Relaxed structures from a DFT study of the ligand transfer F* + SiBr4 → Br* + SiFBr3, which hands Br to a top La atom (originally bonded to 9 F) on LaF3(0001)

They can include metastable forms and reference structures, such as a clean host or a free molecule. Learned potentials proposed many of the starting structures, and made any amorphous part.

A slab (Br4F81La27Si), relaxed in r2SCAN+rVV10 with the first 24 atoms held:
113
Lattice="12.3864 0 0 6.1932 10.727 0 0 0 27.5" pbc="T T F"
F 9.851 0.834 6.003
F 6.738 0.966 6.004
F 1.99 1.778 6.003
F 3.66 4.408 6.004
F 12.938 4.535 6
F 8.18 5.353 6.004
F 9.845 7.982 6
F 6.738 8.114 6.003
F 14.376 8.937 6
F 10.323 3.577 6.57
F 16.513 7.152 6.57
F 10.322 10.725 6.57
F 0 0 7.025
F 6.193 3.575 7.03
F 12.386 7.151 7.018
La 8.314 2.275 7.205
La 4.007 2.389 7.205
La 12.455 2.486 7.204
La 14.505 5.848 7.205
La 10.198 5.968 7.205
La 6.259 6.062 7.205
La 8.312 9.424 7.204
La 16.392 9.543 7.204
La 12.455 9.638 7.205
F 14.446 3.569 8.009
F 8.254 7.159 8.011
F 14.458 10.724 8.004
F 2.276 0.893 8.406
F 5.846 1.171 8.429
F 10.468 1.522 8.41
F 8.451 4.471 8.407
F 12.023 4.725 8.42
F 4.284 5.082 8.397
F 14.661 8.054 8.412
F 5.836 8.313 8.414
F 10.471 8.671 8.419
F 8.146 2.114 9.619
F 12.647 2.336 9.611
F 3.958 2.613 9.607
F 14.325 5.693 9.582
F 6.469 5.982 9.606
F 10.144 6.196 9.598
F 8.099 9.325 9.633
F 12.693 9.572 9.607
F 16.398 9.79 9.619
F 10.309 3.59 10.409
F 16.503 7.139 10.376
F 10.352 10.725 10.387
F 12.384 7.158 10.743
La 2.12 1.193 10.83
La 10.294 1.232 10.84
F 6.185 3.568 10.754
La 12.391 4.73 10.842
La 4.082 4.778 10.803
La 8.281 4.794 10.826
La 6.172 8.286 10.84
La 10.288 8.361 10.842
La 14.481 8.365 10.832
La 6.217 1.145 10.874
F 6.197 10.715 10.986
F 14.431 3.551 11.227
F 8.249 7.18 11.257
F 14.478 10.718 11.319
F 14.534 6.188 12.02
F 4.282 2.103 12.09
F 12.072 2.458 12.071
F 8.348 2.616 12.089
F 10.5 5.764 12.057
F 5.897 5.936 12.074
F 16.607 9.207 12.075
F 12.117 9.517 12.068
F 8.531 9.805 12.118
F 3.683 4.428 13.152
F 8.177 5.284 13.171
F 10.22 0.894 13.276
F 6.601 1.016 13.337
F 1.886 1.526 13.27
F 12.687 4.75 13.299
F 10.204 8.092 13.3
F 6.544 8.367 13.28
F 14.279 8.515 13.284
F 10.227 3.581 13.685
F 4.184 7.052 13.691
F 4.22 0.098 13.858
F 6.173 3.573 14.143
La 14.569 5.951 14.428
La 8.323 2.317 14.513
La 3.977 2.437 14.487
La 12.23 2.468 14.47
La 10.243 5.853 14.458
La 6.235 6.006 14.49
La 16.552 9.353 14.456
La 12.351 9.542 14.484
La 8.43 9.61 14.507
F 12.387 7.1 14.716
F 6.205 10.714 14.767
F 14.542 10.589 15.019
F 14.324 3.604 15.142
F 8.3 7.221 15.109
F 4.278 5.013 15.533
F 8.406 4.5 15.554
F 2.51 0.912 15.699
F 10.337 1.796 15.717
F 11.669 4.47 15.712
F 15.048 7.9 15.669
F 5.662 8.005 15.714
F 10.4 8.954 15.716
Br 5.994 1.364 16.525
F 12.978 8.838 17.042
Br 13.974 6.047 17.932
Si 13.845 8.223 18.228
Br 15.762 9.253 18.368
Br 12.692 8.595 20.042

A slab (Br4F81La27Si), relaxed in r2SCAN+rVV10 with the first 24 atoms held:
113
Lattice="12.3864 0 0 6.1932 10.727 0 0 0 27.5" pbc="T T F"
F 9.851 0.834 6.003
F 6.738 0.966 6.004
F 1.99 1.778 6.003
F 3.66 4.408 6.004
F 12.938 4.535 6
F 8.18 5.353 6.004
F 9.845 7.982 6
F 6.738 8.114 6.003
F 14.376 8.937 6
F 10.323 3.577 6.57
F 16.513 7.152 6.57
F 10.322 10.725 6.57
F 0 0 7.025
F 6.193 3.575 7.03
F 12.386 7.151 7.018
La 8.314 2.275 7.205
La 4.007 2.389 7.205
La 12.455 2.486 7.204
La 14.505 5.848 7.205
La 10.198 5.968 7.205
La 6.259 6.062 7.205
La 8.312 9.424 7.204
La 16.392 9.543 7.204
La 12.455 9.638 7.205
F 8.265 -0.001 8.01
F 14.445 3.572 8.003
F 8.255 7.158 8.01
F 2.275 0.9 8.411
F 5.839 1.172 8.407
F 10.476 1.517 8.417
F 8.453 4.475 8.397
F 12.031 4.73 8.409
F 4.284 5.079 8.425
F 14.659 8.05 8.42
F 5.828 8.311 8.408
F 10.469 8.679 8.421
F 8.141 2.13 9.606
F 12.667 2.366 9.621
F 3.949 2.615 9.615
F 14.33 5.676 9.606
F 6.475 5.992 9.606
F 10.159 6.2 9.583
F 8.09 9.329 9.612
F 12.682 9.572 9.598
F 16.404 9.778 9.633
F 4.146 0.003 10.412
F 10.316 3.59 10.378
F 16.5 7.129 10.389
F 6.192 3.584 10.746
F 12.396 7.15 10.748
La 2.111 1.198 10.845
La 6.205 1.157 10.824
La 10.282 1.236 10.847
La 12.387 4.729 10.824
La 8.289 4.804 10.803
La 6.168 8.296 10.835
La 10.287 8.359 10.845
La 14.487 8.368 10.843
La 4.08 4.77 10.866
F 12.373 0.005 10.972
F 8.248 7.179 11.225
F 14.429 3.562 11.318
F 14.477 10.721 11.265
F 10.482 5.773 12.021
F 4.288 2.192 12.079
F 12.054 2.463 12.081
F 8.383 2.656 12.075
F 5.878 5.96 12.087
F 14.575 6.204 12.066
F 16.617 9.171 12.117
F 12.134 9.481 12.055
F 8.47 9.771 12.076
F 6.666 1.015 13.173
F 8.192 5.317 13.151
F 10.135 0.879 13.289
F 1.869 1.451 13.275
F 3.781 4.508 13.326
F 12.618 4.832 13.278
F 10.168 8.092 13.302
F 6.586 8.311 13.266
F 14.292 8.563 13.309
F 4.173 0.072 13.677
F 10.217 3.581 13.687
F 4.175 7.03 13.862
F 6.207 3.597 14.157
La 10.271 5.853 14.429
La 8.283 2.321 14.491
La 4.047 2.36 14.496
La 12.215 2.469 14.467
La 14.477 5.985 14.459
La 6.324 6.064 14.482
La 16.481 9.353 14.526
La 8.399 9.622 14.481
La 12.322 9.658 14.457
F 12.363 0.007 14.702
F 12.348 7.176 14.733
F 14.292 3.577 15.014
F 8.358 7.238 15.134
F 14.474 10.652 15.109
F 8.41 4.515 15.533
F 5.877 1.19 15.558
F 2.609 0.892 15.708
F 10.305 1.861 15.719
F 11.731 4.517 15.696
F 14.925 7.915 15.731
F 5.762 8.094 15.697
F 10.417 9.113 15.719
Br 4.345 4.86 16.514
F 16.631 9.988 17.121
Br 7.167 10.339 17.989
Si 17.498 9.75 18.445
Br 4.934 7.67 19.014
Br 10.456 0.358 19.944
